Computed values

VTi5C5 in C2/m, He_i center
functional: DFT (r2SCAN)
binding energy of a single interstitial He atom: -2.74 eV
lattice volume expansion due to a single helium interstitial: 3.8 Å³
net spin moment change of the simulation cell after inserting one helium atom: 0.00 μB

C40 NbSi2 in P6222, interstitial He
functional: DFT (r2SCAN)
binding energy of a single interstitial He atom: -4.72 eV
lattice volume expansion due to a single helium interstitial: 8.2 Å³
net spin moment change of the simulation cell after inserting one helium atom: 0.00 μB

wurtzite InN in P63mc, interstitial He
functional: DFT (r2SCAN)
binding energy of a single interstitial He atom: -1.15 eV
lattice volume expansion due to a single helium interstitial: 2.9 Å³
net spin moment change of the simulation cell after inserting one helium atom: 0.00 μB

V3B2 in P4/mbm, He_i center
functional: DFT (r2SCAN)
binding energy of a single interstitial He atom: -4.20 eV
lattice volume expansion due to a single helium interstitial: 4.3 Å³
net spin moment change of the simulation cell after inserting one helium atom: 0.00 μB

MgRh3 in Imm2, interstitial He
functional: DFT (r2SCAN)
remark: in a cell of 20 atoms
binding energy of a single interstitial He atom: -3.33 eV
lattice volume expansion due to a single helium interstitial: 5.6 Å³

FeScC2 in P4/nmm, He_i center
functional: DFT (r2SCAN)
remark: in a cell of 32 atoms
binding energy of a single interstitial He atom: -3.49 eV
lattice volume expansion due to a single helium interstitial: 7.6 Å³

Au2Pd5Ta in I4/mmm, He_i center
functional: DFT (r2SCAN)
binding energy of a single interstitial He atom: -3.30 eV
lattice volume expansion due to a single helium interstitial: 12.3 Å³
net spin moment change of the simulation cell after inserting one helium atom: 0.00 μB

Cu3AsTe4 in I-42m, He_i center
functional: r²SCAN+rVV10
binding energy of a single interstitial He atom: -0.63 eV
lattice volume expansion due to a single helium interstitial: 4.8 Å³
net spin moment change of the simulation cell after inserting one helium atom: 0.00 μB

RuNiS4 in P21/c, He_i center
functional: DFT (r2SCAN)
binding energy of a single interstitial He atom: -2.27 eV
lattice volume expansion due to a single helium interstitial: 7.3 Å³
net spin moment change of the simulation cell after inserting one helium atom: 0.00 μB

PrRbB12 in Fm-3m, He_i center
functional: DFT (r2SCAN)
remark: 4f moments left out
binding energy of a single interstitial He atom: -1.65 eV
lattice volume expansion due to a single helium interstitial: 4.0 Å³
net spin moment change of the simulation cell after inserting one helium atom: 0.00 μB

Ni3CoSi4 in P21/m, He_i center
functional: DFT (r2SCAN)
binding energy of a single interstitial He atom: -3.96 eV
lattice volume expansion due to a single helium interstitial: 7.1 Å³
net spin moment change of the simulation cell after inserting one helium atom: 0.00 μB

TiZrPb2O6 in P4mm, He_i center
functional: DFT (r2SCAN)
binding energy of a single interstitial He atom: -1.37 eV
lattice volume expansion due to a single helium interstitial: 6.6 Å³
net spin moment change of the simulation cell after inserting one helium atom: 0.00 μB

MoGa2O6 in P42/mnm, He_i center
functional: DFT (r2SCAN)
binding energy of a single interstitial He atom: -1.67 eV
lattice volume expansion due to a single helium interstitial: 7.6 Å³
net spin moment change of the simulation cell after inserting one helium atom: 0.00 μB

Zn2HgO3 in Fdd2, He_i center
functional: DFT (r2SCAN)
binding energy of a single interstitial He atom: -1.25 eV
lattice volume expansion due to a single helium interstitial: 2.9 Å³
net spin moment change of the simulation cell after inserting one helium atom: 0.00 μB

TaRu3 in P-6m2, interstitial He
functional: DFT (r2SCAN)
binding energy of a single interstitial He atom: -4.27 eV
lattice volume expansion due to a single helium interstitial: 5.4 Å³
net spin moment change of the simulation cell after inserting one helium atom: 0.00 μB

Cu3SbTe4 in I-42m, interstitial He
functional: r²SCAN+rVV10
binding energy of a single interstitial He atom: -0.61 eV
lattice volume expansion due to a single helium interstitial: 4.0 Å³
net spin moment change of the simulation cell after inserting one helium atom: 0.00 μB

Ni4ZrHf2Si4 in Immm, He_i center
functional: DFT (r2SCAN)
binding energy of a single interstitial He atom: -3.77 eV
lattice volume expansion due to a single helium interstitial: 6.6 Å³
net spin moment change of the simulation cell after inserting one helium atom: 0.00 μB

Y2(CN2)3 in C2/m, interstitial He
functional: DFT (r2SCAN)
binding energy of a single interstitial He atom: -0.51 eV
lattice volume expansion due to a single helium interstitial: 2.0 Å³
net spin moment change of the simulation cell after inserting one helium atom: 0.00 μB

VMgSi2O6 in C2/c, He_i center
functional: DFT (r2SCAN)
remark: in a cell of 20 atoms
binding energy of a single interstitial He atom: -0.87 eV
lattice volume expansion due to a single helium interstitial: 4.4 Å³

NbNiGe in Pnma, interstitial He
functional: DFT (r2SCAN)
binding energy of a single interstitial He atom: -3.93 eV
lattice volume expansion due to a single helium interstitial: 7.3 Å³
net spin moment change of the simulation cell after inserting one helium atom: 0.00 μB

Y4HfN5 in I4/m, interstitial He
functional: DFT (r2SCAN)
remark: in a cell of 20 atoms
binding energy of a single interstitial He atom: -2.47 eV
lattice volume expansion due to a single helium interstitial: 4.8 Å³

InSnSb in P3m1, interstitial He
functional: r²SCAN+rVV10
binding energy of a single interstitial He atom: -1.02 eV
lattice volume expansion due to a single helium interstitial: 11.2 Å³
net spin moment change of the simulation cell after inserting one helium atom: 0.00 μB

Ga3CuSc4 in R-3m, He_i center
functional: DFT (r2SCAN)
remark: in a cell of 24 atoms
binding energy of a single interstitial He atom: -2.40 eV
lattice volume expansion due to a single helium interstitial: 8.6 Å³

Ni25Si9 in P-3, He_i center
functional: DFT (r2SCAN)
binding energy of a single interstitial He atom: -3.47 eV
lattice volume expansion due to a single helium interstitial: 6.3 Å³
net spin moment change of the simulation cell after inserting one helium atom: 0.00 μB